Computed values

Formula & Symmetry & Theory & Remark & Result \\
\hline
La$_{2}$NbO$_{5}$ & Pnma & HSE & - & formation energy -3.25 eV per atom \\
Ba$_{2}$Pd$_{3}$(041) slab & Cmce & r²SCAN & - & surface formation energy 0.75 J/m² \\
Ba$_{5}$OS$_{4}$ & R$\bar{3}$m & r²SCAN & - & ε$_{elec}$ from r2SCAN 4.40 \\
CsPd2Te3 & P-3m1 & r²SCAN & - & theoretical direct gap E$_{g}$^dir 0.70 eV \\
BiSc4Se3 & Pmmm & r²SCAN+rVV10 & - & incompressibility 82 GPa \\
wadeite-type K$_{2}$Si$_{4}$O$_{9}$ & - & the study of doping limits (r²SCAN, against HSE06's band edges) & - & n-type doping limit below the conduction band minimum 1.34 eV; E$_{F}$ − E$_{V}$ at the p-type doping limit 0.11 eV \\
Ag$_{4}$SnSe$_{5}$(011) slab & P$\bar{1}$ & r²SCAN+rVV10 & perhaps lowered by a distortion & surface formation energy 0.38 J/m² \\
NdH2Cl & R-3m & r²SCAN+rVV10 & - & formation energy -1.42 eV per atom \\